Relaxed structures from a DFT study of an ordered monolayer of the phosphonic acid C12H27O3P (R-PO(OH)2 → RPO3H* + ½ H2, R = dodecyl) on bare TiC(100)

They can include metastable forms, forms that only their symmetry keeps from distorting, and reference structures, such as a clean host or a free molecule. Many lattices were held, and may come from another functional. Learned potentials proposed many of the starting structures, and made any amorphous part.

A slab (44 C, 52 H, 6 O, 2 P and 20 Ti atoms), relaxed in rev-vdW-DF2 with the first 20 atoms held:
124
Lattice="5.9315 3.3894 0 -3.3894 5.9315 0 0 0 42" pbc="T T F"
C 0 0 1
Ti -0.424 2.118 1
C 1.695 2.542 1
Ti 3.813 2.966 1
C -0.847 4.237 1
Ti 1.271 4.66 1
C 3.389 5.084 1
Ti -1.271 6.355 1
C 0.847 6.779 1
Ti 2.966 7.202 1
Ti 0 0 3.16
C -0.424 2.118 3.16
Ti 1.695 2.542 3.16
C 3.813 2.966 3.16
Ti -0.847 4.237 3.16
C 1.271 4.66 3.16
Ti 3.389 5.084 3.16
C -1.271 6.355 3.16
Ti 0.847 6.779 3.16
C 2.966 7.202 3.16
C -0.005 0.008 5.301
Ti -0.417 2.097 5.321
C 1.699 2.535 5.308
Ti 3.814 2.967 5.341
C -0.847 4.24 5.296
Ti 1.291 4.669 5.325
C 3.383 5.08 5.304
Ti -1.277 6.372 5.326
C 0.854 6.782 5.308
Ti 2.946 7.196 5.322
C -0.444 2.151 7.43
Ti -0.847 4.235 7.362
C 2.99 7.232 7.432
Ti 1.688 2.555 7.54
C 3.807 2.962 7.478
C 1.253 4.632 7.458
C -1.243 6.333 7.455
Ti 3.411 5.097 7.558
Ti 0.836 6.775 7.554
Ti 2.542 9.303 7.562
O 0.079 0.182 9.564
O 1.492 2.345 9.622
O 3.294 5.34 9.57
O 1.04 6.626 9.624
P 0.958 1.111 10.4
H 1.423 3.685 10.416
P 2.088 5.783 10.399
H -0.353 6.381 10.446
O 1.355 4.521 11.003
O -1.198 6.252 10.997
H -0.659 2.458 11.358
H 3.331 7.481 11.471
C 0.007 1.698 11.805
C 2.629 6.71 11.836
H 0.984 8.101 12.037
H 5.281 4.263 12.129
H 3.208 6.005 12.458
H 1.699 2.818 12.618
C 1.508 7.353 12.661
H 0.749 6.599 12.94
C 0.8 2.295 12.981
H -0.444 4.046 13.055
H 1.159 1.481 13.637
H -2.992 5.258 13.637
C -0.068 3.283 13.764
C 2.076 8.014 13.919
H 4.022 3.692 14.015
H -0.96 2.758 14.158
H 1.52 4.543 14.523
H 2.491 7.231 14.586
C 4.454 2.927 14.692
C 0.64 3.995 14.915
H -0.672 5.713 14.915
H 3.601 2.295 15.008
H 0.02 0.814 15.587
H 1.039 3.252 15.635
C -0.293 4.966 15.642
C 5.068 3.619 15.909
H 3.699 5.293 15.943
H -1.185 4.413 15.995
H 1.221 6.275 16.479
H 2.069 8.784 16.609
C 4.102 4.542 16.651
H 2.365 1.44 16.841
C 0.345 5.693 16.827
H 3.228 3.96 17.001
H -0.302 2.439 17.483
H 0.743 4.947 17.543
C -0.63 6.621 17.555
C 4.747 5.261 17.836
H -1.51 6.036 17.888
H 3.412 6.964 17.858
H 0.863 7.926 18.428
H 5.14 4.509 18.55
C 3.797 6.207 18.57
H 2.014 3.093 18.772
C -0.017 7.34 18.757
H 2.91 5.643 18.917
H -0.598 4.091 19.406
C 2.39 2.33 19.482
H 0.375 6.588 19.471
H 1.502 1.747 19.792
C -1.483 3.526 19.758
H -2.811 5.235 19.8
H 3.893 3.595 20.393
H -1.093 2.766 20.464
C -2.424 4.472 20.505
C 2.992 3.029 20.701
H 1.663 4.733 20.678
H 2.62 7.299 20.856
H -0.877 5.73 21.341
H 3.347 2.267 21.423
C 2.017 3.975 21.403
H 0.291 0.966 21.747
H 1.118 3.41 21.71
C -1.764 5.172 21.694
H 3.515 5.258 22.341
H -1.383 4.409 22.399
C -2.712 6.121 22.428
C 2.623 4.673 22.62
H 2.35 8.968 22.833
H 1.904 5.362 23.092
H 1.178 0.7 23.266
H 2.935 3.94 23.382

A slab (44 C, 52 H, 6 O, 2 P and 20 Ti atoms), relaxed in rev-vdW-DF2 with the first 20 atoms held:
124
Lattice="0 11.0156 0 -4.2368 -0.8474 0 0 0 42" pbc="T T F"
Ti -2.118 -0.424 1
C 0 0 1
C -2.542 1.695 1
Ti -0.424 2.118 1
Ti -2.966 3.813 1
C -0.847 4.237 1
C -3.39 5.931 1
Ti -1.271 6.355 1
Ti -3.813 8.05 1
C -1.695 8.474 1
C -2.118 -0.424 3.16
Ti 0 0 3.16
Ti -2.542 1.695 3.16
C -0.424 2.118 3.16
C -2.966 3.813 3.16
Ti -0.847 4.237 3.16
Ti -3.39 5.931 3.16
C -1.271 6.355 3.16
C -3.813 8.05 3.16
Ti -1.695 8.474 3.16
Ti -2.118 -0.422 5.346
C -0.003 -0.001 5.32
C -2.546 1.694 5.322
Ti -2.966 3.791 5.322
C -0.84 4.225 5.295
C -3.389 5.93 5.295
Ti -1.269 6.353 5.297
Ti -3.821 8.073 5.316
C -1.693 8.487 5.293
Ti -0.422 2.12 5.352
C -2.947 3.865 7.432
Ti -3.382 5.935 7.369
C -1.274 6.36 7.433
C -3.78 8.011 7.426
C -2.138 -0.4 7.466
C -0.437 2.078 7.476
Ti -0.858 4.266 7.534
Ti -1.69 8.452 7.496
Ti -2.543 1.685 7.569
Ti -0.004 11.012 7.593
O -0.643 4.219 9.517
O -1.56 8.568 9.536
O -2.729 1.928 9.654
O -0.079 10.635 9.663
H -2.638 7.843 10.158
P -0.48 9.328 10.347
P -3.921 2.571 10.405
O -3.518 7.465 10.548
H -1.285 1.979 10.558
O -0.526 2.298 11.147
H -2.509 4.246 11.114
H -0.898 5.704 11.545
C -3.291 3.69 11.66
H -2.933 -0.394 11.771
C -1.068 9.511 12.044
H -1.542 0.586 12.254
C -0.075 5.526 12.261
H -1.502 8.521 12.285
C -2.038 -0.384 12.418
H -2.777 3.102 12.439
H -3.807 5.654 12.352
H -0.153 9.593 12.658
H -1.237 4.218 13.566
C -0.632 5.141 13.632
H -2.306 6.515 13.556
H -4.132 0.836 13.83
C -2.424 10.514 13.896
H -2.997 9.579 14.061
C -1.459 6.281 14.231
H -0.833 7.195 14.25
H -2.615 1.608 14.319
H -4.029 4.057 14.313
C -3.219 0.684 14.438
H -1.5 10.4 14.499
H -3.616 7.455 15.539
H -2.64 5.13 15.644
C -1.99 6.026 15.641
C -3.593 0.512 15.911
H -0.99 2.781 15.915
H -4.226 -0.39 16.024
C -2.762 7.221 16.205
H -2.109 8.117 16.181
H -1.143 5.787 16.313
H -3.674 2.614 16.418
H -2.674 0.311 16.499
C -0.081 2.564 16.51
H -0.662 9.29 17.533
C -3.273 7.012 17.63
H -3.929 6.118 17.66
C -0.469 2.368 17.976
H -2.077 3.816 17.991
H -1.124 1.48 18.065
H -3.381 9.111 18.144
C -4.033 8.217 18.188
H -2.418 6.78 18.294
H -0.514 4.467 18.503
H -3.797 1.287 18.567
C -1.173 3.579 18.586
C -0.283 8.864 19.623
H -1.912 10.292 19.55
H -0.936 7.97 19.669
C -1.571 3.379 20.048
H -0.386 -0.05 20.134
H -2.228 2.492 20.129
H -3.185 4.821 20.065
C -1.035 10.069 20.191
H -3.652 7.79 20.272
H -0.667 3.143 20.645
H -1.623 5.48 20.568
C -2.278 4.59 20.658
H -3.143 0.296 21.574
C -1.502 9.873 21.634
H -2.146 8.975 21.688
C -2.669 4.397 22.124
H -0.065 6.693 22.149
C -2.256 0.065 22.19
H -1.617 0.963 22.197
H -3.319 3.506 22.211
H -0.624 9.657 22.273
H -1.762 4.173 22.716
C -3.383 5.615 22.713
H -2.738 6.509 22.673
H -2.602 -0.109 23.221
H -3.666 5.453 23.765

A slab (44 C, 52 H, 6 O, 2 P and 20 Ti atoms), relaxed in rev-vdW-DF2 with the first 20 atoms held:
124
Lattice="0 11.0156 0 -4.2368 -0.8474 0 0 0 42" pbc="T T F"
Ti -2.118 -0.424 1
C 0 0 1
C -2.542 1.695 1
Ti -0.424 2.118 1
Ti -2.966 3.813 1
C -0.847 4.237 1
C -3.39 5.931 1
Ti -1.271 6.355 1
Ti -3.813 8.05 1
C -1.695 8.474 1
C -2.118 -0.424 3.16
Ti 0 0 3.16
Ti -2.542 1.695 3.16
C -0.424 2.118 3.16
C -2.966 3.813 3.16
Ti -0.847 4.237 3.16
Ti -3.39 5.931 3.16
C -1.271 6.355 3.16
C -3.813 8.05 3.16
Ti -1.695 8.474 3.16
C -4.234 -0.846 5.318
Ti -2.121 -0.42 5.345
C -2.538 1.698 5.319
Ti -2.958 3.79 5.328
C -0.849 4.224 5.302
C -3.389 5.93 5.298
Ti -1.272 6.352 5.298
Ti -3.814 8.074 5.314
C -1.703 8.484 5.289
Ti -0.425 2.118 5.351
Ti -3.398 5.933 7.374
C -1.269 6.354 7.436
C -3.835 8.006 7.421
C -2.11 -0.397 7.46
C -0.396 2.091 7.466
C -2.999 3.858 7.45
Ti -0.85 4.261 7.532
Ti -1.691 8.455 7.484
Ti -4.233 -0.846 7.59
Ti -2.535 1.682 7.589
O -1.878 8.495 9.509
O -2.41 1.973 9.616
O -0.974 4.119 9.582
O -4.027 9.872 9.67
H -0.615 8.266 10.12
P -3.162 8.793 10.321
P -1.931 3.202 10.392
H -4.002 3.875 10.367
O -3.894 7.411 10.512
O -3.15 4.074 10.896
H -0.19 2.115 11.512
C -1.031 2.734 11.875
C -2.636 9.188 12.005
H -1.953 10.053 11.968
H -2.278 7.038 12.126
H -0.596 3.663 12.284
H -2.294 1.098 12.525
H -3.546 9.512 12.543
H -0.908 8.014 12.633
C -2.005 7.947 12.689
C -1.828 2.002 12.955
H -2.655 2.643 13.309
H -0.057 1.053 13.744
H -2.566 5.591 13.996
C -0.932 1.608 14.131
C -2.442 7.739 14.141
H -3.54 7.873 14.222
H -0.988 6.178 14.537
H -0.522 2.524 14.602
C -2.079 6.342 14.65
H -2.094 -0.12 14.694
H -1.988 8.509 14.794
C -1.629 0.754 15.188
H -2.461 1.322 15.644
H -4.065 9.903 15.8
H -2.783 3.96 15.93
C -2.485 6.097 16.102
H -3.562 6.333 16.227
C -0.677 0.259 16.278
H -1.153 4.423 16.441
C -2.226 4.667 16.577
H -1.795 9.487 16.745
H -0.237 1.126 16.808
H -1.942 6.805 16.759
C -1.334 10.335 17.288
H -2.167 -0.161 17.794
H -3.738 8.471 17.815
H -2.944 2.303 17.894
C -2.614 4.438 18.038
H -3.684 4.695 18.179
C -0.362 9.783 18.33
H -1.299 2.751 18.365
C -2.366 3.01 18.522
H -2.047 5.143 18.68
H -1.393 7.916 18.665
H -4.181 9.772 18.925
C -0.997 8.757 19.268
H -3.378 6.946 19.812
H -1.874 9.207 19.77
H -2.985 0.648 19.893
C -2.723 2.798 19.993
H -3.797 3.027 20.148
H -1.35 1.161 20.33
C -0.033 8.209 20.317
C -2.422 1.386 20.498
H -2.165 3.529 20.611
H -0.998 6.294 20.59
H -3.9 8.196 20.945
C -0.645 7.137 21.218
H -1.546 7.542 21.716
H -3.003 5.384 21.766
H -2.902 10.022 21.918
C -2.754 1.183 21.977
H -3.835 1.357 22.135
C -3.911 5.757 22.271
H -1.292 10.625 22.369
C -2.375 -0.208 22.484
H -0.592 4.641 22.53
H -2.232 1.954 22.576
H -3.578 6.595 22.912
C -0.26 5.496 23.145
H -2.627 -0.336 23.549
H -1.133 5.853 23.715
H -3.754 4.27 23.865

A slab (44 C, 52 H, 6 O, 2 P and 20 Ti atoms), relaxed in rev-vdW-DF2 with the first 20 atoms held:
124
Lattice="5.9315 3.3894 0 -3.3894 5.9315 0 0 0 42" pbc="T T F"
C 0 0 1
Ti -0.424 2.118 1
C 1.695 2.542 1
Ti 3.813 2.966 1
C -0.847 4.237 1
Ti 1.271 4.66 1
C 3.389 5.084 1
Ti -1.271 6.355 1
C 0.847 6.779 1
Ti 2.966 7.202 1
Ti 0 0 3.16
C -0.424 2.118 3.16
Ti 1.695 2.542 3.16
C 3.813 2.966 3.16
Ti -0.847 4.237 3.16
C 1.271 4.66 3.16
Ti 3.389 5.084 3.16
C -1.271 6.355 3.16
Ti 0.847 6.779 3.16
C 2.966 7.202 3.16
Ti -0.444 2.112 5.326
C 1.694 2.54 5.299
Ti 3.83 2.971 5.321
C 5.924 3.389 5.306
C -0.853 4.245 5.308
Ti 1.265 4.679 5.322
C 3.395 5.088 5.306
Ti -1.263 6.338 5.324
C 0.854 6.77 5.302
Ti 2.967 7.198 5.338
Ti 1.697 2.541 7.371
C 3.795 2.931 7.428
C 1.287 4.624 7.43
C -1.288 6.382 7.448
Ti 0.001 0.003 7.528
C -0.414 2.158 7.46
Ti -0.842 4.233 7.544
C 2.974 7.208 7.475
Ti 3.363 5.068 7.566
Ti 0.86 6.792 7.56
O 5.716 3.626 9.559
O -0.719 4.537 9.637
O 3.408 4.746 9.592
O 0.923 6.533 9.592
H 1.122 0.676 10.094
P -0.216 5.836 10.332
H -0.694 3.158 10.423
P 4.653 4.394 10.399
O -1.376 6.9 10.508
O -0.643 2.32 11.004
H 1.277 3.607 11.601
H 3.489 2.768 11.693
H 2.125 7.489 11.805
C 4.375 3.397 11.874
H -2.807 5.529 11.864
C 0.125 5.408 12.051
C 2.21 8.479 12.283
C 1.2 4.375 12.386
H 2.176 4.881 12.429
H -0.859 5.037 12.396
H 0.292 6.355 12.595
H 4.117 4.112 12.671
H 2.042 1.907 13.485
H -0.098 3.18 13.617
H 3.707 6.635 13.555
C 0.869 3.705 13.726
C 2.4 8.352 13.808
H -2.828 5.747 14.149
H 2.085 6.25 14.138
C 1.92 2.72 14.228
C 2.91 6.978 14.244
H 2.894 3.233 14.292
H 1.452 8.551 14.337
H 0.711 4.487 14.498
H -0.555 6.288 15.384
H 4.339 4.981 15.476
H 0.638 1.581 15.563
C 1.602 2.123 15.599
C 3.424 6.932 15.682
H -1.571 4.128 15.757
C -0.69 7.118 16.107
H 0.273 7.663 16.126
H 2.709 4.952 16.163
C 3.666 5.508 16.182
H 1.462 2.945 16.33
H 2.695 7.431 16.352
H 0.31 4.806 17.303
H 5.096 3.461 17.405
H -1.917 5.978 17.481
C -0.966 6.544 17.496
H -0.704 2.59 17.603
C 4.257 5.448 17.589
C 0.153 5.641 18.015
H 1.103 6.209 18.034
H 3.477 3.501 18.119
C 4.453 4.024 18.11
H 2.271 1.447 18.209
H 3.595 6.001 18.285
H 1.161 3.347 19.258
H -1.078 4.501 19.379
C -0.133 5.077 19.406
H 2.481 7.903 19.378
H 0.12 1.097 19.491
C 5.068 3.979 19.508
C 0.983 4.19 19.955
H 1.928 4.767 19.983
H -0.307 5.915 20.108
H 0.861 7.993 20.083
C 1.846 8.498 20.065
H 4.434 4.567 20.201
H 2.05 1.941 21.259
H -0.241 3.03 21.305
C 0.682 3.636 21.349
H -2.471 5.543 21.435
H 3.165 6.409 21.398
C 2.457 8.47 21.468
C 1.825 2.797 21.917
H 2.746 3.397 22.009
H 0.461 4.477 22.033
C 2.555 7.06 22.047
H 5.239 3.175 22.139
H 1.557 6.599 22.134
H 1.582 2.396 22.913
H 3.017 7.059 23.047

A slab (24 C, 26 H, 3 O, 1 P and 12 Ti atoms), relaxed in rev-vdW-DF2 with the first 12 atoms held:
66
Lattice="-3.3894 5.9315 0 -4.2368 -0.8474 0 0 0 42" pbc="T T F"
Ti -2.118 -0.424 1
C 0 0 1
Ti -4.66 1.271 1
C -2.542 1.695 1
C -5.084 3.389 1
Ti -2.966 3.813 1
C -2.118 -0.424 3.16
Ti 0 0 3.16
C -4.66 1.271 3.16
Ti -2.542 1.695 3.16
Ti -5.084 3.389 3.16
C -2.966 3.813 3.16
C -4.234 -0.838 5.303
Ti -2.126 -0.407 5.328
Ti -4.654 1.252 5.331
C -2.544 1.686 5.31
C -5.084 3.389 5.305
Ti -2.965 3.812 5.305
Ti -5.084 3.39 7.375
C -4.688 1.313 7.464
Ti -2.545 1.718 7.548
C -2.964 3.81 7.468
C -5.476 5.469 7.45
Ti -3.386 5.904 7.552
O -4.101 -0.65 9.55
O -2.647 1.497 9.635
P -3.559 0.503 10.399
H -1.387 2.007 10.491
O -4.772 1.305 11.034
H -5.07 5.367 11.242
C -2.605 -0.218 11.74
H -2.875 4.708 11.684
H -2.309 0.576 12.449
C -6.679 4.536 12.445
H -4.874 3.383 12.653
H -7.52 4.9 13.063
H -2.618 2.766 13.235
C -5.695 3.738 13.302
H -4.574 1.288 14.024
C -2.097 3.383 13.994
H -5.233 4.401 14.06
C -5.323 1.669 14.745
H -2.884 3.727 14.693
H -2.29 0.714 14.791
H -4.208 -0.78 15.518
C -1.718 1.345 15.498
H -4.761 2.299 15.461
C -0.702 0.479 16.243
H -2.465 1.734 16.217
H -5.313 4.626 16.35
H -4.348 0.269 16.928
H -2.963 4 17.039
C -4.72 5.262 17.034
H -2.054 -0.259 17.765
H -4.899 2.596 17.846
C -3.697 4.395 17.768
H -2.542 1.998 18.524
C -4.315 3.229 18.541
H -3.114 5.026 18.465
H -4.445 0.518 19.337
C -3.279 2.365 19.261
H -5.043 3.621 19.277
C -3.878 1.178 20.015
H -2.707 2.998 19.965
H -3.092 0.571 20.494
H -4.571 1.513 20.804

A slab (24 C, 26 H, 3 O, 1 P and 12 Ti atoms), relaxed in rev-vdW-DF2 with the first 12 atoms held:
66
Lattice="-3.3894 5.9315 0 -4.2368 -0.8474 0 0 0 42" pbc="T T F"
Ti -2.118 -0.424 1
C 0 0 1
Ti -4.66 1.271 1
C -2.542 1.695 1
C -5.084 3.389 1
Ti -2.966 3.813 1
C -2.118 -0.424 3.16
Ti 0 0 3.16
C -4.66 1.271 3.16
Ti -2.542 1.695 3.16
Ti -5.084 3.389 3.16
C -2.966 3.813 3.16
Ti -4.661 1.274 5.305
C -2.543 1.697 5.306
C -5.089 3.396 5.306
Ti -2.966 3.83 5.33
C -7.621 5.077 5.305
Ti -5.507 5.488 5.328
Ti -2.542 1.697 7.38
Ti -4.241 -0.826 7.524
C -2.106 -0.377 7.454
C -4.661 1.273 7.47
C -2.976 3.769 7.453
Ti -5.078 3.368 7.569
O -5.295 3.554 9.595
O -7.451 4.946 9.583
H -1.117 -0.016 10.298
P -6.186 4.524 10.376
O -2.024 -0.092 10.785
H -3.691 2.992 11.302
H -2.004 2.563 11.576
C -2.833 3.175 11.972
C -6.675 3.809 11.956
H -3.253 5.289 12.351
H -5.809 3.969 12.625
H -4.395 1.028 12.939
H -2.69 0.655 13.201
C -3.165 2.751 13.406
C -3.524 1.276 13.576
H -3.996 3.376 13.791
H -2.299 2.985 14.058
H -0.776 0 14.626
H -6.686 4.759 14.899
C -3.827 0.919 15.032
C -4.147 -0.558 15.254
H -4.672 1.536 15.397
H -2.96 1.2 15.662
H -4.718 4.065 16.314
H -2.991 3.799 16.577
C -3.592 5.872 16.713
C -3.86 4.384 16.938
H -1.072 0.53 17.066
H -3.584 -0.59 17.342
H -5.21 2.189 18.006
H -3.476 1.972 18.27
C -4.135 4.028 18.399
C -4.361 2.535 18.629
H -5.021 4.592 18.755
H -3.288 4.371 19.024
H -1.435 1.148 19.696
H -3.935 0.11 20.018
C -4.629 2.177 20.091
C -4.835 0.678 20.308
H -5.521 2.731 20.441
H -3.786 2.532 20.712
H -0.819 1.29 21.36

A slab (24 C, 26 H, 3 O, 1 P and 12 Ti atoms), relaxed in rev-vdW-DF2 with the first 12 atoms held:
66
Lattice="-3.3894 5.9315 0 -4.2368 -0.8474 0 0 0 42" pbc="T T F"
Ti -2.118 -0.424 1
C 0 0 1
Ti -4.66 1.271 1
C -2.542 1.695 1
C -5.084 3.389 1
Ti -2.966 3.813 1
C -2.118 -0.424 3.16
Ti 0 0 3.16
C -4.66 1.271 3.16
Ti -2.542 1.695 3.16
Ti -5.084 3.389 3.16
C -2.966 3.813 3.16
C -4.234 -0.838 5.306
Ti -2.126 -0.405 5.328
Ti -4.654 1.256 5.329
C -2.544 1.687 5.305
C -5.084 3.388 5.306
Ti -2.965 3.811 5.305
Ti -5.084 3.388 7.379
C -4.689 1.309 7.454
C -2.965 3.812 7.47
C -5.477 5.469 7.456
Ti -3.386 5.91 7.526
Ti -2.546 1.718 7.568
O -4.129 -0.652 9.587
O -2.681 1.468 9.594
H -4.437 5.526 10.307
P -3.132 0.234 10.38
O -5.3 5.258 10.803
H -5.664 1.759 11.283
H -4.278 2.809 11.566
C -3.868 0.712 11.953
C -4.807 1.923 11.959
H -4.379 -0.186 12.347
H -3.012 0.9 12.626
H -2.857 4.136 12.913
H -5.673 4.302 13.183
C -5.287 2.187 13.39
C -6.197 3.403 13.555
H -1.572 2.134 13.773
H -4.402 2.312 14.046
H -4.189 5.588 14.598
H -3.6 -0.193 14.864
C -6.624 3.611 15.01
C -3.279 5.68 15.225
H -2.913 3.553 15.375
H -5.719 3.706 15.643
H -2.092 1.103 16.277
H -4.881 1.24 16.515
C -0.299 -0.042 16.682
C -1.176 1.192 16.895
H -4.222 4.99 17.05
H -7.014 5.128 17.308
H -3.364 2.563 17.96
H -6.15 2.7 18.178
C -1.568 1.418 18.354
C -2.441 2.654 18.568
H -2.098 0.524 18.737
H -4.888 0.663 18.969
H -4.618 4.067 19.662
H -3.149 5.039 19.885
C -2.819 2.888 20.031
C -3.677 4.136 20.233
H -3.355 1.999 20.414
H -1.896 2.969 20.634
H -3.938 4.287 21.292

A slab (52 C, 52 H, 6 O, 2 P and 28 Ti atoms), relaxed in rev-vdW-DF2 with the first 28 atoms held:
140
Lattice="-5.9315 7.6262 0 -5.9315 -3.3894 0 0 0 42" pbc="T T F"
Ti -6.355 -1.271 1
C -4.237 -0.847 1
Ti -2.118 -0.424 1
C 0 0 1
C -6.779 0.847 1
Ti -4.66 1.271 1
C -2.542 1.695 1
C -9.321 2.542 1
Ti -7.202 2.966 1
C -5.084 3.389 1
Ti -2.966 3.813 1
Ti -9.745 4.66 1
C -7.626 5.084 1
Ti -5.508 5.508 1
C -6.355 -1.271 3.16
Ti -4.237 -0.847 3.16
C -2.118 -0.424 3.16
Ti 0 0 3.16
Ti -6.779 0.847 3.16
C -4.66 1.271 3.16
Ti -2.542 1.695 3.16
Ti -9.321 2.542 3.16
C -7.203 2.966 3.16
Ti -5.084 3.389 3.16
C -2.966 3.813 3.16
C -9.745 4.661 3.16
Ti -7.626 5.084 3.16
C -5.508 5.508 3.16
Ti -6.352 -1.273 5.313
C -4.227 -0.85 5.311
Ti -2.135 -0.432 5.338
C -0.004 0.003 5.307
C -6.774 0.844 5.303
Ti -4.642 1.273 5.333
C -2.551 1.697 5.315
C -9.32 2.542 5.298
Ti -7.192 2.987 5.311
C -5.085 3.391 5.31
Ti -2.979 3.794 5.318
Ti -9.734 4.684 5.319
C -7.626 5.084 5.308
Ti -5.522 5.487 5.314
Ti -6.778 0.856 7.367
Ti -9.326 2.547 7.363
Ti -11.854 4.226 7.384
C -9.768 4.62 7.448
C -6.356 -1.268 7.48
C -2.086 -0.392 7.472
C -8.87 0.467 7.466
C -4.692 1.249 7.461
Ti -2.518 1.692 7.541
C -7.21 2.948 7.482
C -5.496 5.524 7.472
Ti -4.264 -0.848 7.591
Ti -5.092 3.385 7.566
Ti -7.623 5.081 7.584
O -4.036 -1.055 9.613
O -2.749 1.878 9.623
O -4.907 3.297 9.584
O -7.81 5.156 9.567
H -8.342 1.232 9.91
P -2.784 -1.527 10.376
H -2.203 0.588 10.379
P -3.653 2.9 10.357
O -8.709 0.812 10.724
O -1.957 -0.264 10.877
H -9.92 3.456 10.877
H -5.171 0.565 11.047
H -11.161 4.518 11.557
H -6.225 1.845 11.673
C -10.159 4.095 11.748
C -5.303 1.275 11.884
C -9.134 5.227 11.889
C -4.107 2.24 11.956
H -6.57 -1.127 12.31
H -3.216 1.722 12.346
H -8.171 4.831 12.259
H -5.508 5.044 12.262
H -3.55 -1.659 12.629
H -4.315 3.085 12.631
C -10.17 3.242 13.021
H -9.233 2.653 13.064
C -6.6 -0.495 13.22
H -7.554 0.064 13.172
C -5.437 0.495 13.193
C -5.438 5.697 13.155
H -6.366 6.3 13.159
H -4.492 -0.047 13.378
H -1.924 0.449 13.684
H -6.693 3.283 13.749
H -10.146 3.913 13.904
H -5.538 1.201 14.039
H -4.436 4.249 14.423
C -5.366 4.853 14.429
H -5.643 -1.985 14.46
C -6.572 -1.383 14.466
C -1.843 1.072 14.597
H -2.771 1.676 14.644
C -6.568 3.935 14.637
H -7.491 4.544 14.693
H -3.127 -1.355 15.084
H -7.761 1.491 15.169
H -5.265 5.526 15.305
H -6.509 -0.745 15.369
H -0.869 -0.465 15.766
C -1.776 0.166 15.825
H -5.527 2.472 15.849
C -6.462 3.065 15.889
C -3.005 -0.728 15.99
H -3.915 -0.097 16.041
C -7.654 2.126 16.071
H -8.585 2.723 16.128
H -10.242 4.492 16.474
H -2.918 3.051 16.586
H -1.653 0.788 16.733
H -6.363 3.713 16.782
C -2.942 -1.632 17.221
H -7.968 5.361 17.161
H -6.621 0.631 17.25
C -7.549 1.234 17.308
C -10.103 5.103 17.389
H -5.078 -1.891 17.468
C -8.75 0.306 17.482
H -3.745 4.3 17.522
H -5.455 6.039 17.859
H -4.081 1.25 18.017
H -2.816 -1.008 18.127
H -7.44 1.867 18.21
H -9.107 3.558 18.522
C -10.019 4.178 18.604
H -1.817 2.204 18.686
C -2.738 2.816 18.73
C -5.312 6.665 18.756
C -3.958 1.908 18.893
H -6.231 7.26 18.889
H -4.881 2.503 18.987
H -9.89 4.79 19.516
H -8.563 0.072 19.621
H -5.218 5.992 19.622
H -3.877 1.268 19.785

A slab (52 C, 52 H, 6 O, 2 P and 28 Ti atoms), relaxed in rev-vdW-DF2 with the first 28 atoms held:
140
Lattice="-5.9315 7.6262 0 -5.9315 -3.3894 0 0 0 42" pbc="T T F"
Ti -6.355 -1.271 1
C -4.237 -0.847 1
Ti -2.118 -0.424 1
C 0 0 1
C -6.779 0.847 1
Ti -4.66 1.271 1
C -2.542 1.695 1
C -9.321 2.542 1
Ti -7.202 2.966 1
C -5.084 3.389 1
Ti -2.966 3.813 1
Ti -9.745 4.66 1
C -7.626 5.084 1
Ti -5.508 5.508 1
C -6.355 -1.271 3.16
Ti -4.237 -0.847 3.16
C -2.118 -0.424 3.16
Ti 0 0 3.16
Ti -6.779 0.847 3.16
C -4.66 1.271 3.16
Ti -2.542 1.695 3.16
Ti -9.321 2.542 3.16
C -7.203 2.966 3.16
Ti -5.084 3.389 3.16
C -2.966 3.813 3.16
C -9.745 4.661 3.16
Ti -7.626 5.084 3.16
C -5.508 5.508 3.16
Ti -6.332 -1.272 5.333
C -4.244 -0.85 5.304
Ti -2.117 -0.426 5.314
Ti -8.887 0.445 5.313
C -6.78 0.851 5.309
Ti -4.669 1.252 5.311
C -2.542 1.688 5.301
C -9.321 2.537 5.312
Ti -7.212 2.943 5.312
C -5.085 3.39 5.299
C -11.854 4.239 5.312
Ti -9.768 4.663 5.337
C -7.627 5.093 5.306
Ti -5.502 5.531 5.315
C -6.4 -1.257 7.444
Ti -2.546 1.701 7.364
C -7.181 3.001 7.446
Ti -5.09 3.391 7.366
Ti -7.615 5.074 7.381
C -2.115 -0.423 7.472
C -4.647 1.292 7.481
Ti -9.322 2.553 7.532
C -2.991 3.773 7.467
C -9.704 4.637 7.467
C -5.519 5.494 7.489
Ti -4.209 -0.842 7.581
Ti -0.031 0.007 7.606
Ti -6.769 0.836 7.555
O -4.355 -1.031 9.536
O -5.879 -3.1 9.637
O -6.943 0.971 9.597
O -9.096 2.393 9.61
H -3.465 3.006 9.904
P -4.895 -2.191 10.391
P -8.206 1.371 10.354
H -9.437 3.731 10.385
O -3.147 3.457 10.723
H -6.861 3.767 10.945
O -9.623 4.559 10.944
H -6.48 -0.901 11.615
H -4.298 0.318 11.593
H -5.722 2.66 11.724
C -6.706 3.145 11.848
C -5.542 -1.414 11.887
C -7.8 2.066 11.951
H -5.497 5.613 12.188
C -4.475 -0.422 12.393
H -8.732 2.494 12.353
H -3.517 -0.96 12.52
H -5.78 -2.195 12.63
H -7.497 1.25 12.627
H -3.491 1.957 13.113
C -6.71 4.053 13.078
H -7.663 4.615 13.097
C -5.536 5.028 13.128
H -4.591 4.452 13.173
H -5.731 0.886 13.602
H -10.117 4.04 13.591
C -4.781 0.327 13.691
C -3.64 1.304 13.995
H -6.702 3.43 13.995
H -2.697 0.728 14.1
H -6.514 6.621 14.219
C -5.618 5.977 14.326
H -4.917 -0.381 14.53
H -8.451 0.357 14.527
C -10.311 3.463 14.516
H -9.426 2.813 14.66
H -8.989 5.877 14.994
H -4.759 2.771 15.134
C -3.828 2.18 15.232
H -5.786 5.385 15.249
C -2.643 3.125 15.437
H -7.643 -0.862 15.518
H -5.378 -2.553 15.565
C -10.424 4.42 15.702
H -7.367 2.191 15.911
C -9.181 5.284 15.909
H -8.296 4.63 16.032
H -3.961 1.547 16.13
H -1.97 0.095 16.391
H -10.624 3.838 16.624
H -3.681 4.651 16.568
C -8.693 0.651 16.653
C -7.483 1.57 16.822
H -6.562 0.956 16.884
H -4.257 -0.765 17
C -3.356 -1.402 17.111
C -2.129 -0.513 17.303
H -6.242 4.014 17.291
H -7.158 6.479 17.4
H -2.888 3.428 17.567
H -6.77 -1.459 17.794
H -3.525 -2 18.028
C -7.568 2.479 18.046
H -8.489 3.091 17.986
C -6.359 3.4 18.206
H -5.438 2.789 18.277
H -3.142 1.036 18.418
C -2.232 0.413 18.516
C -6.938 -2.079 18.69
H -5.104 5.867 18.676
H -6.028 -2.68 18.849
H -7.676 1.857 18.956
H -7.372 4.93 19.345
H -2.38 -0.197 19.427
C -6.452 4.322 19.422
H -7.048 -1.401 19.551
C -5.237 5.237 19.572
H -4.312 4.651 19.698
H -6.57 3.707 20.334
H -5.334 5.907 20.44
